First-principles data

crystal; system; method; remark; mean energy of the Hf d level in the conduction band (above the valence band edge) [eV]; bottom of the Hf d level in the conduction band (above the valence band edge) [eV]; top of the Hf d level in the conduction band (above the valence band edge) [eV]; filling of the Hf d level in the conduction band [%]; share on Hf of the Hf d level in the conduction band [%]
P42/mnm phase of SnO2 containing 1.7×10²¹ hafnium atoms per cm³ in place of 6.25% of its tin atoms; periodic dopants in charge state q = 0, undoped lattice parameters from r2SCAN, w/o SOC; DFT-r2SCAN; not checked against measurements; 4.92; 4.67; 5.38; 0.0; 38
R3m InGaZnO4 with 11.1% of the In atoms replaced by Hf (1.4×10²¹ cm⁻³); Ga and Zn ordered into separate layers, periodic C1h impurity centers in the neutral charge state, lattice vectors from r2SCAN before doping, SOC off; DFT-r2SCAN; "not checked against measurements; another form is close in energy, and other methods may prefer it"; 5.10; 4.64; 5.68; 0.0; 42